First-principles data

Compound	Space group	Case	Method	Remark	γ_surf [J m⁻²]
Ti3B3N(0 1 0) surface	Cmcm, No. 63	-	DFT (r2SCAN)	-	2.10
SrLaO2(O2)	Cm, No. 8	(2 0 1) facet	DFT (r2SCAN)	-	0.62
CuHg2BS4(1 0 3) surface	I-4, No. 82	-	r²SCAN+rVV10	-	0.54
TiTa6W5(1 0 4) surface	Amm2, No. 38	-	DFT (r2SCAN)	-	3.07
Mn3SnH(1 0 0) surface	Pm-3m, No. 221	-	DFT (r2SCAN)	-	1.29
Ag2ZnIn2S5(0 1 0) surface	Cm, No. 8	-	DFT (r2SCAN)	-	0.46
Mg6GaGe2	Immm	(110) surface	r²SCAN+rVV10	-	0.80
SrPd3Zn2	P6/mmm	(21-31) surface	DFT (r2SCAN)	-	1.24
ThTc2Al10(0 2 1) surface	Cmcm, No. 63	-	DFT (r2SCAN)	-	1.60
Cu6TaNbTe8(1 0 0) surface	P-4m2, No. 115	-	DFT (r2SCAN)	-	0.54
CuNiSbS3(1 0 2) surface	P2_12_12_1, No. 19	spin-restricted	DFT (r2SCAN)	may be polar	0.45
pyrochlore Y2Mn2O7(2 1 1) surface	-	-	r²SCAN+U	-	1.96
NbPtSi(0 1 1) surface	Pnma, No. 62	-	DFT (r2SCAN)	-	2.25
GdMnO3(1 0 0) surface	Pnma, No. 62	-	DFT (r2SCAN)	-	1.10
UZr5C6(1 3 1) surface	C2/m, No. 12	-	DFT (r2SCAN)	-	1.64
AcAs(1 0 0) surface	Fm-3m, No. 225	-	DFT (r2SCAN)	-	0.60